ordered HfGe₀.₂₅Si₀.₇₅ (No. 11) by r²SCAN → formation energy -0.81 eV per atom
BeCaO₂ (No. 152) by DD-RSH-CAM → computed band gap 8.62 eV
MgSrBaAs₂ (No. 36) by evGW0 → computed band gap 1.97 eV
WZrO₄ (No. 13) by r²SCAN+U → computed band gap 1.75 eV
V₂CaBaO₇ (No. 62) by r²SCAN+U → shear modulus 23 GPa, Young's modulus 61 GPa
Au₂Ba₃O (No. 63) by r²SCAN+rVV10, for the best-conducting or the mean polarisation → energy of the lowest plasmon for the best-conducting or the mean polarisation 2.11 eV
Mg₅As₃O₁₂F (No. 176) by G0W0 with spin-orbit coupling → computed band gap 7.06 eV
Sc5HfN4 (C2/m) by r²SCAN → phonon-limited resistivity at 300 K along the best direction in r2SCAN 19.51 μΩ cm
ScO₂ (No. 12) by Boltzmann equation in r²SCAN → share of the lattice thermal conductivity that is tunnelling between modes at 300 K by the Boltzmann equation in r2SCAN 1.03 %, ratio of the best direction's lattice thermal conductivity to the worst's at 300 K by the Boltzmann equation in r2SCAN 1.18, lattice thermal conductivity in its worst direction at 300 K by the Boltzmann equation in r2SCAN 22.35 W/(m K), mean width of the phonons, as a share of their frequency, in r2SCAN at 300 K 0.8 %, mean lattice thermal conductivity at 300 K by the Boltzmann equation in r2SCAN 24.40 W/(m K)
Ag2AuF (R3m) by r²SCAN → shear modulus 23 GPa, Young's modulus 65 GPa
ilmenite-type MnGeO₃ by Meep, on r²SCAN with the gap of HSE06 → wire-grid extinction ratio at 248 nm 3.8 dB, wire-grid transmittance at 248 nm 86 %
TaZrC₂ (No. 141) by r²SCAN → density 10.27 g/cm³, energy above competing phases 31 meV/atom, cohesive energy 8.09 eV/atom, states at Fermi level 0.28 per eV per atom
AcN (P63mc), (11-20) surface by r²SCAN+rVV10 → surface energy 0.88 J/m²
PdZrSb (No. 62), (101) facet by GGA-PBEsol → work function 3.77 eV
La2NiP2 (P63/mmc), (30-38) surface, no spin by r²SCAN → surface energy 1.15 J/m²
Co₂Fe (No. 123) by r²SCAN → formation energy -0.14 eV per atom
Nb₂AsO₆F (No. 74), (101) facet by r²SCAN (remark: perhaps lowered by a distortion) → surface energy 0.22 J/m²
Sn₂CdBeAs₄ (No. 82), (102) facet by r²SCAN → surface energy 0.68 J/m²
HgI₇ (No. 2), share: 50 by HSE06 with 50% exact exchange → band gap by HSE06 with 50% exact exchange 0.00 eV
PtSrGe (No. 198) by r²SCAN+rVV10 → formation energy -0.97 eV per atom
X2-Sc₂SiO₅ by Boltzmann equation in r²SCAN → share of the lattice thermal conductivity that is tunnelling between modes at 300 K by the Boltzmann equation in r2SCAN 24.14 %, ratio of the best direction's lattice thermal conductivity to the worst's at 300 K by the Boltzmann equation in r2SCAN 1.22, lattice thermal conductivity in its worst direction at 300 K by the Boltzmann equation in r2SCAN 3.29 W/(m K), mean width of the phonons, as a share of their frequency, at 300 K by the Boltzmann equation in r2SCAN 2.72 %, mean lattice thermal conductivity in r2SCAN at 300 K 3.57 W/(m K); vs measured: thermal conductivity = 7.5 W/(m K) (monoclinic C2/c, single crystal, 303 K, undoped)
Hf₄SrN₆ (No. 63) by r²SCAN+rVV10 → bulk modulus 200 GPa
ordered Hf₀.₇₅Zr₂.₂₅O (No. 155), (0001) facet by r²SCAN → surface energy 1.93 J/m²
Sn₆CsTe₈ (No. 147) by r²SCAN+rVV10 → formation energy -0.37 eV per atom